Simulation summary

Task: estimate the HSE result for V_O defect in the interface region of a-Al<sub>2</sub>O<sub>3</sub> on a-In<sub>3</sub>GaZn<sub>2</sub>O<sub>8</sub> (6.8 Å into the amorphous In3GaZn2O8 from interface 1, at a site bonded to 1 Ga + 1 In + 2 Zn) (remark: one site in one model; one charge is only metastable; the glass itself may hold the carrier; includes a wider rearrangement of the stack; not converged with the cell's size; an unsure charge correction; a lower structure may be missing; this method missed its lab check; includes rebonding).
Answer: vertical charge transition level above the VBM of amorphous In<sub>3</sub>GaZn<sub>2</sub>O<sub>8</sub> (charge +1 → +2) 0.83 eV, structural relaxation energy after vertical charging, q = +1 to q = +2 1.69 eV and mass-weighted atomic displacement on charge capture or emission, ΔQ (+2/+1) 13.6 amu^½ Å

Q: What does HSE give for V_O defect in the interface region of a-HfO<sub>2</sub> on a-In<sub>3</sub>GaZn<sub>2</sub>O<sub>8</sub> (2.5 Å into the amorphous In3GaZn2O8 from interface 1, at a site bonded to 3 In + 1 Zn) (remark: one site in one model; a metastable level; the glass itself may hold the carrier; this method missed its lab check)?
A: The vertical charge transition level above the VBM of amorphous In<sub>3</sub>GaZn<sub>2</sub>O<sub>8</sub> (charge 0 → +1) is 1.06 eV, the structural relaxation energy after vertical charging, q = 0 to q = +1 is 1.07 eV and the mass-weighted atomic displacement on charge capture or emission, ΔQ (+1/0) is 4.7 amu^½ Å.